Simulation summary

Q: What does GFN1-xTB (tight binding) give for Nb<sub>6</sub>Cr (C2/m) (+2% isotropic strain within the (010) plane)?
A: The total energy per atom referenced to zero strain is 6.269 meV/atom and the mean biaxial stress (tension positive) is 2.514 GPa.

Q: What does r2SCANh give for MgPbSnTe<sub>3</sub> (P3m1)?
A: The theoretical band gap is 0.58 eV.

Task: estimate the BEEF-vdW result for MnNi<sub>2</sub> (Immm) (remark: not the ground state; doubtful: it relaxed to a cell whose proportions differ from the given one's by over 8%).
Answer: average volume per atom 11.9 Å^3/atom

Task: estimate the PBEsol+SOC result for VO<sub>2</sub>(R) (uudd state).
Answer: total magnetic moment per atom 0.00 Bohr magnetons per atom

Q: What does DFT-PBEsol give for Mg<sub>5</sub>Cd (Amm2)?
A: The enthalpy of formation is -0.04 eV per atom.

Q: What does WC give for Rh<sub>3</sub>Au<sub>5</sub> (I-4m2)?
A: The DOS within ~0.2 eV of E<sub>F</sub> is 1.223 states/eV per atom.

Task: estimate the MS-PBEl result for zeta′-Au<sub>5</sub>Sn (applied [0001]–[1-100] shear of +4.5%).
Answer: DOS within ~0.2 eV of E<sub>F</sub> 0.272 states/eV per atom and shear stress 1.548 GPa

Q: What does PET-OMat-S (machine-learned potential) give for CaAgAs (P-6m2)?
A: The enthalpy of formation is -0.72 eV per atom.

Task: estimate the DFT (r2SCAN) result for Ru<sub>2</sub>CoNiSi<sub>4</sub> (Cmmm) (remark: doubtful: the average over energy may be far from the value at the Fermi level itself, and can even change the other way).
Answer: DOS within ~0.2 eV of E<sub>F</sub> 0.582 states/eV per atom

Q: What does DFT (r2SCAN) give for CaSiN<sub>2</sub> (P4/nmm)?
A: The electron effective mass is 0.46 m_0.

Task: estimate the HSE06+D3(BJ) result for C<sub>14</sub>H<sub>8</sub>Se<sub>2</sub> (P2<sub>1</sub>/c).
Answer: theoretical band gap 3.14 eV

Q: What does hybrid DFT (HSE06) give for In2Sb2Al3As7 (R3m)?
A: The theoretical band gap is 0.00 eV.

Task: estimate the hybrid DFT (HSE06) result for HfCrRuAl (F-43m) (+2.4% biaxial strain in the (111) plane, other dimensions held).
Answer: theoretical band gap 0.32 eV

Task: estimate the DFT (LDA) result for KSbF<sub>6</sub> (Fm-3m).
Answer: electron effective mass 0.91 m_0

Q: What does r2SCAN+D3(BJ)-ATM give for tetragonal Lu<sub>2</sub>Ge<sub>2</sub>O<sub>7</sub> (remark: without LO-TO splitting)?
A: The maximum zone-center phonon frequency (no LO-TO splitting) is 906 1/cm.

Q: What does HSE06+D3 give for chloranil (C<sub>6</sub>Cl<sub>4</sub>O<sub>2</sub>) (+0.75% isotropic strain within the (001) plane)?
A: The largest O–ligand distance in the first coordination shell is 1.212 angstrom.